Computed values

transition-state theory on optB88-vdW//r2SCAN+rVV10 run on amorphous SiO2 with 4.1 Si-CH3 groups/nm², reaction Hf(MeCp)2Me(OMe) → Hf(MeCp)2(OMe)* + Me* (opening one of the surface's Si-O bonds; Hf(MeCp)2Me(OMe) = methoxo(methyl)bis(methylcyclopentadienyl)hafnium), A = 1.45 nm², P = 10 Pa (remark: r2SCAN+rVV10 missed its lab check on sticking probabilities; a lower path may exist; may include the release of crowding strain; one patch of a glass that a learned potential made; the slab may have a lower form) finished: log10 of the site-normalized net reaction rate in s⁻¹ at 150 °C, with competing channels neglected = -18.3, log10 of the site-normalized net reaction rate in s⁻¹ at 250 °C, with competing channels neglected = -15.5, log10 of the site-normalized net reaction rate in s⁻¹ at 350 °C, with competing channels neglected = -13.7, log10 of the site-normalized net reaction rate in s⁻¹ at 450 °C, with competing channels neglected = -12.3
transition-state theory on r2SCAN+rVV10 run on bare Ru(0001), reaction [C5H14NSi]* + Ru(acac)2(CO)2 → acac* + [C5H14NSi]Ru(acac)(CO)2* (Ru(acac)2(CO)2 = bis(acetylacetonato)dicarbonylruthenium) at a full inhibitor layer of (dimethylamino)trimethylsilane (bound by SiMe3(NMe2) → SiC5H14N* + ½ H2; 1.9 per nm²), 1.57 nm² cell, gas at 10 Pa (remark: not checked against measurements; from a constrained structure, not a true saddle; the final products' energy is unknown; with estimated vibrations) finished: log10 of the site-normalized net reaction rate in s⁻¹ at 150 °C, with competing channels neglected = -44.8, log10 of the site-normalized net reaction rate in s⁻¹ at 250 °C, with competing channels neglected = -34.5, log10 of the site-normalized net reaction rate in s⁻¹ at 350 °C, with competing channels neglected = -29.4
transition-state theory on rev-vdW-DF2//r2SCAN+rVV10 run on a-Si3N4 with 4.3 NH2/nm² and 4.3 NH/nm², reaction [C5H9O2]* + HfCp(NMe2)3 → NMe2* + [C5H9O2]Hf(C5H5)(NMe2)2 (HfCp(NMe2)3 = (cyclopentadienyl)tris(dimethylamido)hafnium) at a full inhibitor layer of pivalic acid (bound by tBuCOOH + NH2* → C5H9O2* + NH3; 3.4 per nm²), less one molecule per cell,, A = 1.16 nm², P = 10 Pa (remark: not checked against measurements; from a constrained structure, not a true saddle; its edge-sharing tetrahedra may be unusually reactive; one patch of a glass that a learned potential made; the final products' energy is unknown; the slab has a lower form; with estimated vibrations) finished: log10 of the site-normalized net reaction rate in s⁻¹ at 150 °C, with competing channels neglected = -50.7, log10 of the site-normalized net reaction rate in s⁻¹ at 250 °C, with competing channels neglected = -41.8, log10 of the site-normalized net reaction rate in s⁻¹ at 350 °C, with competing channels neglected = -35.8
transition-state theory on r2SCAN+rVV10 run on clean Mo(110), reaction SiH3(NiPr2) → SiH2(NiPr2)* + H* (SiH3(NiPr2) = (diisopropylamino)silane) at a full inhibitor layer of aniline (bound by aniline → C6H6N* + ½ H2; 2.6 per nm²), A = 1.54 nm², P = 10 Pa (remark: not checked against measurements; a product has no bond to the surface, and might desorb; other bonds change too; with estimated vibrations) finished: log10 of the site-normalized net reaction rate in s⁻¹ at 150 °C, with competing channels neglected = -12.3, log10 of the site-normalized net reaction rate in s⁻¹ at 250 °C, with competing channels neglected = -10.3, log10 of the site-normalized net reaction rate in s⁻¹ at 350 °C, with competing channels neglected = -8.9
transition-state theory on r2SCAN+rVV10 run on a-Al2O3 (7.2 OH/nm²), reaction O-H* + Ru(EtCp)2 → O-Ru(EtCp)* + EtCpH (Ru(EtCp)2 = bis(ethylcyclopentadienyl)ruthenium) at a full inhibitor layer of acetic acid (bound by AcOH + OH* → C2H3O2* + H2O; 5.4 per nm²), less one molecule per cell,, A = 1.11 nm², P = 10 Pa (remark: not checked against measurements; from a constrained structure, not a true saddle; one patch of a glass that a learned potential made; the reference layer relaxed to a lower form; the slab has a lower form; with estimated vibrations) finished: log10 of the site-normalized net reaction rate in s⁻¹ at 150 °C, with competing channels neglected = -23.5, log10 of the site-normalized net reaction rate in s⁻¹ at 250 °C, with competing channels neglected = -19.5, log10 of the site-normalized net reaction rate in s⁻¹ at 350 °C, with competing channels neglected = -16.7
transition-state theory on r2SCAN+rVV10 run on amorphous RuO2 film on Ru(0001) bearing 3.8 OH/nm² (model of the native oxide on Ru), reaction SiMe3(NMe2) → SiC5H15N(H)* (in which the surface's O-H bond parts, with what it took from the surface in brackets; SiMe3(NMe2) = (dimethylamino)trimethylsilane), A = 1.57 nm², P = 10 Pa (remark: this method missed its lab check on sticking probabilities; includes a change of the surface's moments; includes a rearrangement of the surface; no saddle was found; one patch of a glass that a learned potential made; the product can fall back, so it assumes a further step that takes 1 s) finished: log10 of the site-normalized net reaction rate in s⁻¹ at 150 °C, with competing channels neglected = 0.5, log10 of the site-normalized net reaction rate in s⁻¹ at 250 °C, with competing channels neglected = -0.7, log10 of the site-normalized net reaction rate in s⁻¹ at 350 °C, with competing channels neglected = -2.8, log10 of the site-normalized net reaction rate in s⁻¹ at 450 °C, with competing channels neglected = -4.3
transition-state theory on r2SCAN+rVV10 run on clean (001) surface of C54-TiSi2, reaction C3H9Si* + H2 → C3H10Si + H* at a full inhibitor layer of (dimethylamino)trimethylsilane (bound by SiMe3(NMe2) → SiC3H9* + C2H6N*; 1.3 per nm²), A = 1.57 nm², P = 10 Pa (remark: this method missed its lab check on layers' densities and losses; a higher saddle may lie on the way; the slab has a lower form) finished: log10 of the site-normalized net reaction rate in s⁻¹ at 150 °C, with competing channels neglected = -0.3, log10 of the site-normalized net reaction rate in s⁻¹ at 250 °C, with competing channels neglected = 0.2, log10 of the site-normalized net reaction rate in s⁻¹ at 350 °C, with competing channels neglected = 0.6, log10 of the site-normalized net reaction rate in s⁻¹ at 450 °C, with competing channels neglected = 0.8
transition-state theory on rev-vdW-DF2//r2SCAN+rVV10 run on a-TiO2 (4.1 OH/nm²), reaction Mo(cht)(CO)3 → Mo(cht)(CO)2* + CO (Mo(cht)(CO)3 = tricarbonyl(cycloheptatriene)molybdenum), A = 1.46 nm², P = 10 Pa (remark: this method missed its lab check on sticking probabilities; one patch of a glass that a learned potential made; with estimated vibrations) finished: log10 of the site-normalized net reaction rate in s⁻¹ at 150 °C, with competing channels neglected = -11.4, log10 of the site-normalized net reaction rate in s⁻¹ at 250 °C, with competing channels neglected = -9.6, log10 of the site-normalized net reaction rate in s⁻¹ at 350 °C, with competing channels neglected = -8.3, log10 of the site-normalized net reaction rate in s⁻¹ at 450 °C, with competing channels neglected = -7.4
transition-state theory on r2SCAN+rVV10 run on clean W(110), reaction Mo(PhEt)2 → C16H19Mo* + H* (by C-H scission; Mo(PhEt)2 = bis(ethylbenzene)molybdenum) at a full inhibitor layer of aniline (bound by aniline → C6H6N* + ½ H2; 2.0 per nm²), less one molecule per cell,, A = 1.48 nm², P = 10 Pa (remark: not checked against measurements; a structure isn't fully relaxed; assumes that the H is carried off; with estimated vibrations) finished: log10 of the site-normalized net reaction rate in s⁻¹ at 150 °C, with competing channels neglected = 4.2, log10 of the site-normalized net reaction rate in s⁻¹ at 250 °C, with competing channels neglected = 4.1, log10 of the site-normalized net reaction rate in s⁻¹ at 350 °C, with competing channels neglected = 4.1
transition-state theory on rev-vdW-DF2//r2SCAN+rVV10 run on a-HfO2 with 6.7 F/nm², reaction F* + BuSH → SBu* + HF (BuSH = butanethiol), A = 1.19 nm², P = 10 Pa (remark: this method missed its lab check on sticking probabilities; includes a rearrangement of the surface; one patch of a glass that a learned potential made; other bonds change too; the slab has a lower form) finished: log10 of the site-normalized net reaction rate in s⁻¹ at 150 °C, with competing channels neglected = -7.7, log10 of the site-normalized net reaction rate in s⁻¹ at 250 °C, with competing channels neglected = -6.0, log10 of the site-normalized net reaction rate in s⁻¹ at 350 °C, with competing channels neglected = -5.0, log10 of the site-normalized net reaction rate in s⁻¹ at 450 °C, with competing channels neglected = -4.3
transition-state theory on rev-vdW-DF2//r2SCAN+rVV10 run on AlN(0001) surface terminated by NH2 on three quarters of the top Al and by NH3 on the remaining quarter, reaction Mo(MeCp)(CO)2(NO) → Mo(MeCp)(CO)(NO)* + CO (Mo(MeCp)(CO)2(NO) = dicarbonyl(methylcyclopentadienyl)(nitrosyl)molybdenum), A = 1.00 nm², P = 10 Pa (remark: this method missed its lab check on sticking probabilities; the polar slab has an unscreened field) finished: log10 of the site-normalized net reaction rate in s⁻¹ at 150 °C, with competing channels neglected = -15.4, log10 of the site-normalized net reaction rate in s⁻¹ at 250 °C, with competing channels neglected = -12.6, log10 of the site-normalized net reaction rate in s⁻¹ at 350 °C, with competing channels neglected = -10.8, log10 of the site-normalized net reaction rate in s⁻¹ at 450 °C, with competing channels neglected = -9.4
transition-state theory on HSE06-D3(BJ)//r2SCAN+rVV10 run on a-Ta2O5 (4.7 OH/nm²), reaction Mo(PhEt)2 → Mo(PhEt)* + PhEt (Mo(PhEt)2 = bis(ethylbenzene)molybdenum), A = 1.27 nm², P = 10 Pa (remark: r2SCAN+rVV10 missed its lab check on sticking probabilities; a lower path may exist; crowded by its periodic images; from a constrained structure, not a true saddle; one patch of a glass that a learned potential made; the slab has a lower form; with estimated vibrations) finished: log10 of the site-normalized net reaction rate in s⁻¹ at 150 °C, with competing channels neglected = -21.4, log10 of the site-normalized net reaction rate in s⁻¹ at 250 °C, with competing channels neglected = -15.1, log10 of the site-normalized net reaction rate in s⁻¹ at 350 °C, with competing channels neglected = -12.7, log10 of the site-normalized net reaction rate in s⁻¹ at 450 °C, with competing channels neglected = -11.2
transition-state theory on HSE06-D3(BJ)//r2SCAN+rVV10 run on Cu2O(100) with 5.6 bridging OH per nm² (a model of copper's native oxide), reaction Ru(tmm)(CO)3 → Ru(tmm)(CO)2* + CO (Ru(tmm)(CO)3 = tricarbonyl(trimethylenemethane)ruthenium) at a full inhibitor layer of (dimethylamino)trimethylsilane (bound by SiMe3(NMe2) + H* → SiC3H9* + C2H7N; 2.8 per nm²), 1.43 nm² cell, gas at 10 Pa (remark: not checked against measurements; from a constrained structure, not a true saddle; the final products' energy is unknown; with estimated vibrations) finished: log10 of the site-normalized net reaction rate in s⁻¹ at 150 °C, with competing channels neglected = -43.0, log10 of the site-normalized net reaction rate in s⁻¹ at 250 °C, with competing channels neglected = -35.0, log10 of the site-normalized net reaction rate in s⁻¹ at 350 °C, with competing channels neglected = -29.6
transition-state theory on r2SCAN+rVV10 run on TiN (100), bare, reaction [C5H7O2]* + Ru(chd)(CO)3 → [C5H7O2]Ru(chd)(CO)2* + CO (Ru(chd)(CO)3 = tricarbonyl(1,3-cyclohexadiene)ruthenium) at a full inhibitor layer of acetylacetone (enol) (bound by Hacac → C5H7O2* + ½ H2; 3.4 per nm²), A = 1.78 nm², P = 10 Pa (remark: not checked against measurements; a structure isn't fully relaxed; from a constrained structure, not a true saddle; its electronic state is in doubt; the final products' energy is unknown; with estimated vibrations) finished: log10 of the site-normalized net reaction rate in s⁻¹ at 150 °C, with competing channels neglected = -63.3, log10 of the site-normalized net reaction rate in s⁻¹ at 250 °C, with competing channels neglected = -51.7, log10 of the site-normalized net reaction rate in s⁻¹ at 350 °C, with competing channels neglected = -43.9
transition-state theory on r2SCAN+rVV10 run on clean Pt(111), reaction Ru(tmm)(CO)3 → C7H5O3Ru* + H* (by C-H scission; Ru(tmm)(CO)3 = tricarbonyl(trimethylenemethane)ruthenium) at a full inhibitor layer of acetylacetone (enol) (bound by Hacac → C5H7O2* + ½ H2; 2.4 per nm²), A = 1.67 nm², P = 10 Pa (remark: not checked against measurements; assumes that the H is carried off; with estimated vibrations) finished: log10 of the site-normalized net reaction rate in s⁻¹ at 150 °C, with competing channels neglected = -25.8, log10 of the site-normalized net reaction rate in s⁻¹ at 250 °C, with competing channels neglected = -21.3, log10 of the site-normalized net reaction rate in s⁻¹ at 350 °C, with competing channels neglected = -18.1
transition-state theory on HSE06-D3(BJ)//r2SCAN+rVV10 run on amorphous WO3 with an OH density of 4.1 nm⁻², as a model of native W oxide, reaction AcOH → OAc* + H* (by O-H scission; AcOH = acetic acid), A = 1.46 nm², P = 10 Pa (remark: r2SCAN+rVV10 missed its lab check on sticking probabilities; a higher saddle may lie on the way; an unconfirmed saddle; one patch of a glass that a learned potential made; the product can fall back, so it assumes a further step that takes 1 s; with estimated vibrations) finished: log10 of the site-normalized net reaction rate in s⁻¹ at 150 °C, with competing channels neglected = -5.9, log10 of the site-normalized net reaction rate in s⁻¹ at 250 °C, with competing channels neglected = -7.2, log10 of the site-normalized net reaction rate in s⁻¹ at 350 °C, with competing channels neglected = -8.1, log10 of the site-normalized net reaction rate in s⁻¹ at 450 °C, with competing channels neglected = -8.7
transition-state theory on HSE06-D3(BJ)//r2SCAN+rVV10 run on a-MoO3 with 4.1 OH/nm² (Mo native oxide model), reaction O-H* + MoO2(acac)2 → O-MoO2(acac)* + Hacac (MoO2(acac)2 = bis(acetylacetonato)dioxomolybdenum), A = 1.46 nm², P = 10 Pa (remark: r2SCAN+rVV10 missed its lab check on sticking probabilities; a structure isn't fully relaxed; from a constrained structure, not a true saddle; one patch of a glass that a learned potential made; with estimated vibrations) finished: log10 of the site-normalized net reaction rate in s⁻¹ at 150 °C, with competing channels neglected = -7.4, log10 of the site-normalized net reaction rate in s⁻¹ at 250 °C, with competing channels neglected = -4.0, log10 of the site-normalized net reaction rate in s⁻¹ at 350 °C, with competing channels neglected = -3.6, log10 of the site-normalized net reaction rate in s⁻¹ at 450 °C, with competing channels neglected = -3.6
transition-state theory on rev-vdW-DF2//r2SCAN+rVV10 run on m-ZrO2(-111) hydroxylated with 4.5 bridging OH nm⁻², reaction O-H* + Zr(NMe2)4 → O-Zr(NMe2)3* + HNMe2 (Zr(NMe2)4 = tetrakis(dimethylamido)zirconium) at a full inhibitor layer of (dimethylamino)trimethylsilane (bound by SiMe3(NMe2) + H* → SiC3H9* + C2H7N; 3.0 per nm²), less one molecule per cell,, A = 1.33 nm², P = 10 Pa (remark: not checked against measurements; a higher saddle may lie on the way; an unconfirmed saddle; with estimated vibrations) finished: log10 of the site-normalized net reaction rate in s⁻¹ at 150 °C, with competing channels neglected = -4.4, log10 of the site-normalized net reaction rate in s⁻¹ at 250 °C, with competing channels neglected = -4.7, log10 of the site-normalized net reaction rate in s⁻¹ at 350 °C, with competing channels neglected = -5.0